DFT results

compound	case	functional	B–Mo nearest-neighbour bond length for charge 0 [angstrom]	B dopant offset from the lattice site at q = 0 [angstrom]
2H-MoTe<sub>2</sub>	B-on-Te substitution (BTe)	HSE06	2.10	1.15